Computed values

B3PW91 run on C2H2N2S in Pnma finished: computed bandgap energy = 3.56 eV
PBEsol run on AlYZn2 in Fm-3m finished: computed bandgap energy = 0.00 eV
r2SCAN run on Cs2SeCl2Br4 in I4/mmm finished: computed bandgap energy = 2.13 eV
optB88-vdW run on Cd3ZnS2Te2 in R3m, +0.5% biaxial strain in the (0001) plane finished: computed bandgap energy = 0.00 eV
PBEsol run on CaCo3CuB in P6/mmm, +0.75% biaxial strain in the (0001) plane finished: computed bandgap energy = 0.00 eV
PBEsol run on Sc2ZrTiCo4 in P4/mmm, +3.6% biaxial strain in the (100) plane finished: computed bandgap energy = 0.00 eV
evGW0@r2SCAN run on SbInO3 in Pnma, +1.2% shear strain between [010] and [001] finished: computed bandgap energy = 3.10 eV
HLE17 run on NdSH in P4/nmm finished: computed bandgap energy = 0.00 eV
HSE06 run on SnAu2SbBi2 in Cm (remark: doubtful: it relaxed to a cell whose proportions differ from the given one's by over 8%) finished: computed bandgap energy = 0.00 eV
DD-RSH-CAM run on Ca2MoSeO8 in I-4 finished: computed bandgap energy = 7.25 eV
HSE06 run on CdSc4Ir2 in R-3m finished: computed bandgap energy = 0.00 eV
HSE06@PBE run on GaAlN2 in Cm, +0.75% biaxial strain in the (100) plane finished: computed bandgap energy = 4.13 eV
HSE12s run on LiCd2InSe4 in I-42m finished: computed bandgap energy = 2.23 eV
DD-r2SCANH run on Sc2GeO5 in C2/c, -1% uniaxial strain along [010] finished: computed bandgap energy = 7.58 eV
r2SCAN+D4 run on Cu2ZnSi2 in C2/m, -1% biaxial strain in the (001) plane finished: computed bandgap energy = 0.00 eV
r2SCAN+rVV10 run on PtSi2O4 in P2_1/c, -2% uniaxial strain along [100] finished: computed bandgap energy = 1.03 eV